Computed values

Compound & System & Method & Remark & Result \\
\hline
bond scission of adsorbed SiF$_{2}$(CH$_{3}$)$_{2}$ that gives SiF(CH$_{3}$)$_{2}$* and F* on molybdenum (110) & - & RPBE//rev-vdW-DF2 & not checked against measurements & ΔE of reaction with adsorbates at infinite separation -0.08 eV \\
decomposition of adsorbed RuF to Ru and F adatoms on Ru(0001) precovered with 15.7 × 10¹⁴ Si atoms/cm² & surface cell area 1.02 nm² & r²SCAN+rVV10//rev-vdW-DF2 & this method puts whole depositions too far uphill; the layer is metastable & ΔE of reaction with adsorbates at infinite separation -0.25 eV \\
bond scission of adsorbed SiF$_{3}$CH$_{3}$ that gives SiF$_{2}$CH$_{3}$* and F* on iridium (111) & - & RPBE//rev-vdW-DF2 & not checked against measurements & ΔE of reaction with adsorbates at infinite separation 0.99 eV \\
bare TiN(100) & reaction BuCCH → C6H9* + H* (by C-H scission, on the surface's metal atoms; BuCCH = 1-hexyne), 1.16 nm² cell & RPBE//r²SCAN+rVV10 & not checked against measurements & energy of the adsorbed products relative to the separated reactants, with surface annealing 0.78 eV \\